{"compound": "HfAuAl", "space_group": "P6̄m2", "method": "SCAN", "remark": "doubtful: it includes the strain energy of another functional's geometry", "energy relative to the F4̄3m phase [meV per atom]": 58.51}
{"compound": "TiAuAl", "space_group": "Immm", "method": "HSE06", "remark": "doubtful: it includes the strain energy of another functional's geometry", "energy relative to the F4̄3m phase [meV per atom]": -19.78}
{"compound": "HfPtGe", "space_group": "P6̄2m", "method": "r²SCAN+SOC", "remark": "doubtful: it includes the strain energy of another functional's geometry", "energy relative to the F4̄3m phase [meV per atom]": 172.8}
{"compound": "MgCuP", "space_group": "P6₃mc", "method": "PBE0", "remark": "doubtful: it includes the strain energy of another functional's geometry", "energy relative to the F4̄3m phase [meV per atom]": 18.64}